First-principles data

| formula | space group | theory | bulk modulus B0 [GPa] |
|---|---|---|---|
| C1 Hf1 Ta1 | No. 62 | r2SCAN | 213 |
| La4Ni3Sb8 | I-42m | r2SCAN+rVV10 | 73 |